La4PS3 [Pm-3m] by r²SCAN+rVV10 => real part of the dielectric function at 633 nm 0.48, imaginary part of the dielectric function at 633 nm 1.9
In₃AuY₃Ge₂ [No. 189] by r²SCAN => real part of the dielectric function at 633 nm 5.7, imaginary part of the dielectric function at 633 nm 22
C₁₃H₁₀FNO [No. 4] by r²SCAN+rVV10 => cell volume per atom 9.2 A^3/atom
Sn₆Ir₄Mg [No. 121] by r²SCAN => bare plasma frequency ω_pl 3.04 eV, RMS Fermi velocity 6.56 ×10⁵ m/s, ρλ 36.9 ×10⁻¹⁶ Ω m², minimum plasma frequency 1.85 eV, maximum Drude plasma frequency 3.49 eV, resistivity–mean free path product along the best axis 28.7 ×10⁻¹⁶ Ω m²
RuSr₃N₃ [No. 176] by r²SCAN => maximum local spin magnetic moment μ_spin within a sphere 0.69 μ_B
U₂Lu₃O₁₀ [No. 12] by r²SCAN+U => m(U) 0.53 μ_B
SrAg2In2 [C2/m] by r²SCAN => hyperbolic spectral bandwidth Δ(ħω) 0.00 eV, average interband ε₂ between 800 and 2500 nm 32
Mn₅Ta₄Hf [No. 123] by r²SCAN => elastic stiffness C11 467 GPa, elastic stiffness C12 120 GPa, elastic stiffness C13 120 GPa, elastic stiffness C33 457 GPa, elastic stiffness C44 88.0 GPa, elastic stiffness C66 90.5 GPa